DFT results

single Mo atom on freestanding 1H-NbS2 monolayer with one S vacancy in the top S layer, at the top of the penetration barrier | rev-vdW-DF2 | z − z_mid, with z_mid the mid-plane of the sheet 0.37 Å | Bader charge of Mo 0.61 e | site-projected moment of Mo (Hirshfeld scheme) 0.00 μ_B | total magnetic moment 0 μ_B | shortest molybdenum–sulfur distance 2.39 Å | shortest molybdenum–niobium distance 2.60 Å
one Sb atom on a free-standing octahedral (1T) PtS2 monolayer missing one S atom from its upper face, adatom site after deposition from below | r²SCAN+rVV10 (remark: this method missed its lab check) | z − z_mid, with z_mid the mid-plane of the sheet -2.46 Å